First-principles data

[r2SCAN ΔSCF] cubic scandium(III) oxide in Ia-3, #206, O vacancy paired with F incorporated on the O sublattice (V(O)–F(O)), charge -3, atom: Sc with 4 O at 2.06 to 2.19 Å and 1 F at 2.53 Å, 2.0 Å from the defect (remark: such values missed their lab check, which had only other elements): Sc 2p BE shift due to initial-state effects, relative to the same lattice site in the pristine bulk = -1.48 eV